Crystal & Symmetry & Method & Result \\
\hline
La5Sn2As & I4/mcm, tetragonal & r²SCAN & mean Bader charge on lanthanum atoms 1.02 e; mean Bader charge on tin atoms -1.63 e; mean Bader charge on arsenic atoms -1.83 e \\
Rh3Ir2Pt4 & C2/m, monoclinic & r²SCAN & ρλ product along the least favorable axis 6.45 ×10⁻¹⁶ Ω m² \\
Nb6AlSb & Pm-3, cubic & r²SCAN & net spin moment 0.16 μB per atom \\
Li2BaSrH6 & Fm-3m, cubic & r²SCAN & electron density-of-states effective mass 0.87 m₀; effective density of states in the conduction band at room temperature 2e+19 cm^-3; energy offset of the second conduction band from the first 0.58 eV; effective mass of holes 0.41 m₀; m_h* (DOS) 0.86 m₀; effective density of states in the valence band at room temperature 2e+19 cm^-3 \\